DFT results

crystal; symmetry; system; functional; remark; result
H2O* + O* → 2 OH* on the Si-terminated Mo3Si(110) surface; -; -; optB88-vdW//rev-vdW-DF2; "the same calculation in rev-vdW-DF2 missed its lab check; a lower minimum lies just before the saddle; the top lies below the separated reactants or products"; energy barrier measured from the isolated adsorbed reactants -0.18 eV
the aqueous cleavage of the Ge-H bond of GeH2(GeH3)-H (a cluster model of germanium) by OH⁻; -; 3 further explicit waters, etchant at 1 mol/L, direct path with no adduct; ωB97M-V/SMD//B3LYP-D4; this method missed its lab check; "electronic energy of the reactant complex relative to the isolated reactants -19.3 kJ mol⁻¹; intermediate's electronic energy (after bond scission and attachment of a new group to the center) referenced to the reactants at infinite separation 59.1 kJ mol⁻¹; electronic energy of TS2 (H transfer) relative to the separated reactants 71.2 kJ mol⁻¹; product complex (PC) electronic energy relative to infinitely separated reactants -7.8 kJ mol⁻¹"
low-density amorphous InGaZnO4 (4.75 g/cm³); -; Ga atom (bonded to 4 O at 1.82 to 1.87 Å) (the higher in coupling of 2 such), pristine structure from quench run 5; LAK on r2SCAN geometries; "such values missed their lab check; a learned potential made the glass"; ⁷¹Ga quadrupolar coupling constant C_Q -5.2 MHz
bare Si(100) in the p(2×2) buckled-dimer reconstruction; -; "surface Si atom (bonded to 3 Si, and to O of the adsorbate; 0.4 Å below the adsorbate-free surface's top heavy atom) beside reacted AlMe2(OiPr) (split into C4H10AlO (on Si) and CH3 (on Si)), at a coverage of 0.85/nm²"; r2SCAN ΔSCF on r2SCAN+rVV10 geometries; "its lab check passed, but had no case like this; other products may be lower"; "EB(Si 2p3/2) (adsorbate-free surface E_vac = 0, calibrated to one experimental line) 105.23 eV; EB(Si 2p3/2) − EB(substrate Si 2p3/2) 0.98 eV; initial-state component of the Si 2p3/2 binding energy shift with respect to the substrate line 0.83 eV; final-state contribution to the Si 2p3/2 core-level shift relative to the substrate peak 0.15 eV"
H loss from cyclo[CH2CH2CH2CH2CH2CH2CHCH]* to the surface, giving cyclo[CH2CH2CH2CHCH2CH2CHCH]* + H*, on Rh(111); -; -; RPBE//rev-vdW-DF2; -; "barrier height from the adsorbed reactant to the transition state 1.46 eV; Ea,app (from the gas-phase reactant) 1.19 eV"
F on O's site in amorphous In-Zn oxide (In:Zn = 1:5); -; at an O site originally bonded to Zn at 1.94 Å, Zn at 1.94 Å, Zn at 2.03 Å, Zn at 2.14 Å; HISS; "a learned potential made the glass; not checked against measurements; one site in one model"; charge-state transition level (1+/1−) under the CBM -0.44 eV
gaseous Hf(NHMe)4; -; name: tetrakis(methylamido)hafnium; binary-encounter-Bethe (BEB) theory on Hartree-Fock orbitals with an ωB97M-V threshold; "not checked against measurements; Hartree-Fock's electronic state may differ from DFT's"; "total ionization cross section at an incident electron energy of 10 eV 0.779 Å²; total ionization cross section at an incident electron energy of 12 eV 2.02 Å²; total ionization cross section at an incident electron energy of 15 eV 4.31 Å²; total ionization cross section at an incident electron energy of 20 eV 9.71 Å²; total ionization cross section at an incident electron energy of 30 eV 17.5 Å²; total ionization cross section at an incident electron energy of 50 eV 24.1 Å²"
the reaction CoCl2* + Si* → CoCl* + SiCl* on Si-terminated CoSi2(111); -; -; rev-vdW-DF2; this method puts whole depositions too far uphill; reaction energy at infinite separation of the adsorbed species -0.31 eV
α-quartz SiO2; -; boron replacing silicon paired with a vacant oxygen site, charge 0, spin 1/2, about C1 symmetry, nucleus: Si with 3 O at 1.62 to 1.63 Å, with the most spin; HSE06 hybrid DFT; -; "Voronoi atomic spin population ρ 0.702 electrons; atomic s spin population ρs (PAW sphere) 0.127 electrons; spin-up minus spin-down p occupation in the atom's PAW sphere 0.163 electrons; d-projected spin magnetization within the atom's PAW sphere 0.020 electrons"
zirconium-doped Pca2_1 HfO2 (75% of cation sites) with the dopants filling neighbouring cation planes perpendicular to the polar c axis successively; -; zero stress, Zr24Hf8O64 supercell, homogeneous switching with the polar and spacer layers exchanging roles; r2SCAN meta-GGA; "the same calculation in r2SCAN+rVV10 missed its lab check; another path to the same state is lower; real films switch at far lower fields"; "forward intrinsic coercive field (maximum-slope estimate from the switching path) 13.6 MV/cm; intrinsic Ec from the steepest slope of the path (backward) 13.7 MV/cm"
O in place of one Ti atom in the top plane of the Si/Ti-terminated C54-TiSi2(131) surface; -; shortest axis a, longest axis c, oxygen relaxes out of the lattice site; rev-vdW-DF2; metastable, as the impurity lies lower away from the site; "height h of O above the top atoms of the bare surface -0.43 angstrom; O displacement from the ideal lattice site 1.39 angstrom; shortest d(O–Si) 1.73 angstrom; net Bader charge of O -1.58 e; maximum host-atom displacement 0.21 angstrom"
dissociative ionization of gas-phase WOBr by electron impact to give WO⁺ + Br + 2e⁻; -; -; CCSD(T)//ωB97X-D3(BJ); "not checked against measurements; some of this molecule's thresholds have a large triples correction"; thermodynamic energy threshold E_thr at 0 K 11.68 eV
Si–N bond cleavage in Si(NH2)3-N(SiH3)2 (a silicon nitride cluster model) by HF2⁻ with NH4⁺ in aqueous solution; -; 1 M pre-complexed etchant, +3 explicit H2O, associative route; PBE0-D3(BJ)/SMD//B3LYP-D4; this method missed its lab check; "relative Gibbs energy of intermediate 3 (adduct, 25 °C, separated reactants = 0) -49.0 kJ mol⁻¹; Gibbs energy ΔG of the fourth TS (silicon–nitrogen bond cleavage and hydrogen transfer) relative to the separate reactants at 25 °C 29.0 kJ mol⁻¹; free energy of the product complex with respect to the isolated reactants at 25 °C -67.1 kJ mol⁻¹"
the reaction BHOCH(CH2N(CH3)2)(CH3)* → BOCH(CH2N(CH3)2)(CH3)* + H* on Cu(111); -; -; harmonic transition-state theory on optB88-vdW//rev-vdW-DF2; the same calculation in rev-vdW-DF2 missed its lab check on barriers; "log10(kf/s⁻¹) at 200 °C 9.3; log10(kf/s⁻¹) at 300 °C 10.0; log10(kf/s⁻¹) at 400 °C 10.5; log10(k_rev/s⁻¹) at 300 °C, per site at unit coverages 10.0"
tetragonal Re2Al; I4/mmm; off-center O on the Re site; r2SCAN meta-GGA; -; "point-defect relaxation volume from a 216-site supercell calculation -0.5 Å³; d_min(defect–Al) 2.01 angstrom; off-center displacement of the O defect atom 1.35 angstrom; Bader charge of the O defect atom -1.70 e"
*BH2 → *BH + *H over Co(0001); -; -; harmonic transition-state theory on r2SCAN+rVV10//rev-vdW-DF2; the same calculation in rev-vdW-DF2 missed its lab check on barriers; "log10(kf/s⁻¹) at 200 °C 11.7; log10(kf/s⁻¹) at 300 °C 12.0; log10(kf/s⁻¹) at 400 °C 12.3; log10(k_rev/s⁻¹) at 300 °C, per site at unit coverages 11.8"
AlI3 on Mo(111); -; -; rev-vdW-DF2; this method missed its lab check; "surface binding energy of the adsorbate, Eb (negative if bound) -4.64 eV; formation energy w.r.t. Al(s) + HI(g) + H2(g) -7.36 eV"
clean (0001) surface of ruthenium; -; "reaction [C2H5O]* + Hf(NEtMe)4 → NEtMe* + [C2H5O]Hf(NEtMe)3 (Hf(NEtMe)4 = tetrakis(ethylmethylamido)hafnium) at a full inhibitor layer of ethanol (bound by EtOH → C2H5O* + ½ H2; 5.7 per nm²), 1.57 nm² periodic slab, gas held at 10 Pa"; transition-state theory on optB88-vdW//r2SCAN+rVV10; "not checked against measurements; an unconfirmed saddle; the separated products may be too high; with estimated vibrations"; "log10 of the net turnover frequency in s⁻¹ at 150 °C, neglecting competing reactions -22.0; log10 of the net turnover frequency in s⁻¹ at 250 °C, neglecting competing reactions -19.1; log10 of the net turnover frequency in s⁻¹ at 350 °C, neglecting competing reactions -17.1"
α-Al2O3(0001) (hydroxylated, bridging OH: 15.3 nm⁻²); -; band of the Mo-F stretch of F bonded to Mo (2 modes per cell) at the reacting site before the step O-MoF5* + H2O → O-MoF4(OH)* + HF (earlier: MoF6 binds at O-H and loses F as HF), slab model with a cell area of 1.4 nm²; rev-vdW-DF2; -; mean internuclear distance r of the bonds taking part in the stretch 1.870 angstrom
a-Si3N4 with an areal density of 4.3 per nm² for NH2 and 4.3 per nm² for NH; -; reaction N-H* + Si2Cl6 → N-Si(SiCl3)Cl2* + HCl, 1.16 nm² periodic slab model; HSE06-D3(BJ)//r2SCAN+rVV10; "not checked against measurements; its edge-sharing tetrahedra may be unusually reactive; one patch of a glass that a learned potential made; the slab has a lower form"; overall reaction energy, separated reactants to separated products -0.59 eV
O vacancy near the interface of La-doped HfO2/SiO2 on Si(001); -; 0.2 Å into the amorphous HfO2 from interface 2, the first interface of SiO2 with HfO2, total charge 0, reaction: the O vacancy + H2 → 2 H on its cations; RPBE; "one path at one site in one model; the bonds that change differ from those named; not checked against measurements"; "forward activation energy 0.31 eV; ETS − EFS 0.54 eV; reaction energy (negative = exothermic) -0.23 eV"
hydroxylated monoclinic HfO2 (-111) facet with 2.3 terminal OH and 2.3 μ-OH groups per nm²; -; "surface Hf atom (bonded to 5 O, and to F of the adsorbate; 2.0 Å below the adsorbate-free surface's top heavy atom) beside reacted NF3 (split into FN (on O) and 2 × F (on Hf)), at a coverage of 0.76/nm²"; PBEsol ΔSCF on r2SCAN+rVV10 geometries; "its lab check passed, but had no case like this; other products may be lower; less sure for a transition metal in a compound"; EB(Hf 4f7/2) − EB(substrate Hf 4f7/2) 0.41 eV
an isolated pair of neutral Sc and Sb atoms; -; lowest electronic state found, head-on collision, by centre-of-mass energy; scalar-relativistic r2SCAN; not checked against measurements; "distance of closest approach r0 at E = 1000 eV 0.607 angstrom; distance of closest approach r0 at E = 3000 eV 0.4177 angstrom"
monoclinic ZrO2; P2_1/c; native zirconium interstitial, charge -1, spin 1/2, about C1 symmetry, nucleus: Zr with 7 O at 2.04 to 2.34 Å, 4.19 Å from the atom with the most spin; r2SCAN on HSE06 geometries; "hardly checked against measurements for such a metal; much of the isotropic part may be the PAW potential's error; the isotropic part is numerically unsure by about 3 MHz; the orbital term is left out, and may be large; the isotropic part lacks core polarization; in a test radical the isotropic part was over 25% off the all-electron value"; isotropic ⁹¹Zr HFCC -5.45 MHz
perovskite modification of SrTiO3; -; (110) film at +3% biaxial strain, space group Cc, pseudocubic axes a ≤ b, single domain at 0 K and fixed strain; r2SCAN+rVV10 with PBEsol's Born charges and ε∞; "this method missed its lab check; the field probably drives it into or near another form; the cell is polar, so this may be a frozen ferroelectric's response; omits the quantum motion that keeps real SrTiO3 non-polar"; "cross-plane relative permittivity εr from the D–E chord between ±1 MV/cm 246; through-thickness polarization induced by a 1 MV/cm field 21.70 μC cm⁻²; stored energy density at an out-of-plane field of 1 MV/cm 11.78 J/cm³"
dissociation of SiCl2N(C(CH3)(NCH3))(CH3)* into SiClN(C(CH3)(NCH3))(CH3)* and Cl* on Si-terminated IrSi(011) (b < a < c setting); -; -; optB88-vdW//rev-vdW-DF2; not checked against measurements; reaction energy at infinite separation of the adsorbed species -0.69 eV
gas-phase reaction AuCl(PMe3) → AuCl + PMe3; -; -; a collision-limit estimate on CCSD(T)//PBE0-D3(BJ); not checked against measurements; "upper limit of log10 k∞ (k∞ in s⁻¹) at 200 °C -14.4; upper limit of log10 k∞ (k∞ in s⁻¹) at 300 °C -8.8; upper limit of log10 k∞ (k∞ in s⁻¹) at 400 °C -4.8"
the gas-phase reaction [La(iBu)3]2 → 2 La(iBu)3; -; -; a collision-limit estimate on ωB97M-V//PBE0-D3(BJ); not checked against measurements; "upper limit of log10 k∞ (k∞ in s⁻¹) at 200 °C 0.0; upper limit of log10 k∞ (k∞ in s⁻¹) at 300 °C 3.4; upper limit of log10 k∞ (k∞ in s⁻¹) at 400 °C 5.8"
electron-induced dipolar dissociation of gaseous AsCl2 into Cl⁻ and AsCl⁺; -; -; B2GP-PLYP-D3(BJ)//ωB97X-D3(BJ); not checked against measurements; thermodynamic energy threshold E_thr at 0 K 8.50 eV
La,Ge-codoped polar orthorhombic (Pca2_1) ZrO2 with La on 12.5% and Ge on 6.25% of the cation sites and compensating vacancies on 3.12% of the O sites; -; cell and ions relaxed to zero stress, single Zr26La4Ge2O62 SQS cell; DFT (PBEsol); "not checked against measurements; the polar phase is strongly distorted; a more distorted form of the stress-free polar phase is lower"; "arithmetic mean of the Voigt and Reuss bulk moduli 146 GPa; VRH shear modulus 64 GPa"
rhombohedral AlF3; -; nitrogen interstitial; DD-RSH-CAM; "a lower state may be missing; the guest may have taken a host atom's site; a further charge may be stable; this method missed its lab check"; lowest stable charge state -3 e
heavily doped InGaZnO4 (R3m) in which 3.1×10²¹ antimony atoms per cm³ replace 25% of the gallium atoms; -; crystalline, Ga and Zn in distinct layers, ordered neutral dopants, lattice constants fixed at pristine r2SCAN values, SOC neglected; TASK on r2SCAN geometries; not checked against measurements; "mean energy of the Sb p level in the conduction band (above the valence band edge) 5.22 eV; bottom of the Sb p level in the conduction band (above the valence band edge) 4.49 eV; top of the Sb p level in the conduction band (above the valence band edge) 5.79 eV; filling of the Sb p level in the conduction band 0.0 %; share on Sb of the Sb p level in the conduction band 40 %"